DFT results

YHf3 [P6_3/mmc, no. 194]
functional: r2SCAN meta-GGA
number of electrons in occupied 4d states per Y atom: 2.3
Y 4d-band center vs. E_F (occupied states): -1.50 eV
number of electrons in occupied 5d states per Hf atom: 3.0
Hf 5d-band center vs. E_F (occupied states): -1.35 eV

AgCu2SnTe4 [I-42m]
functional: r2SCAN+rVV10
number of electrons in occupied 5p states per Sn atom: 2.2
number of electrons in occupied 5s states per Te atom: 1.8
Te 5s-band center vs. E_F (occupied states): -11.43 eV
number of electrons in occupied 5p states per Te atom: 4.5
Te 5p-band center vs. E_F (occupied states): -2.90 eV

Sr3Au3Zn8 [Immm, no. 71]
functional: r2SCAN meta-GGA
number of electrons in occupied 5d states per Au atom: 9.8
Au 5d-band center vs. E_F (occupied states): -4.85 eV
number of electrons in occupied 3d states per Zn atom: 10
Zn 3d-band center vs. E_F (occupied states): -7.50 eV

Pt4Cu [R-3m, no. 166]
functional: r2SCAN meta-GGA
number of electrons in occupied 5d states per Pt atom: 9.0
Pt 5d-band center vs. E_F (occupied states): -3.37 eV
number of electrons in occupied 3d states per Cu atom: 9.7
Cu 3d-band center vs. E_F (occupied states): -2.35 eV

C7H8CuIN2O2 [P-1]
functional: r2SCAN+rVV10
number of electrons in occupied 2p states per N atom: 3.6
band center ε_2p − E_VBM of occupied N states: -5.96 eV
number of electrons in occupied 1s states per H atom: 0.6
band center ε_1s − E_VBM of occupied H states: -7.17 eV
number of electrons in occupied 3d states per Cu atom: 9.8
band center ε_3d − E_VBM of occupied Cu states: -1.20 eV

Na2H2S [I4/mmm, no. 139]
functional: r2SCAN meta-GGA
number of electrons in occupied 1s states per H atom: 1.0
band center ε_1s − E_VBM of occupied H states: -6.50 eV
number of electrons in occupied 3p states per S atom: 5.4
band center ε_3p − E_VBM of occupied S states: -0.46 eV

Ac5Nb2O12 [C2/m, no. 12]
functional: r2SCAN meta-GGA
number of electrons in occupied 2p states per O atom: 4.7
band center ε_2p − E_VBM of occupied O states: -3.91 eV

V15Mn [Cmmm, no. 65]
functional: r2SCAN meta-GGA
number of electrons in occupied 3d states per V atom: 4.0
V 3d-band center vs. E_F (occupied states): -1.39 eV
number of electrons in occupied 3d states per Mn atom: 5.9
Mn 3d-band center vs. E_F (occupied states): -1.96 eV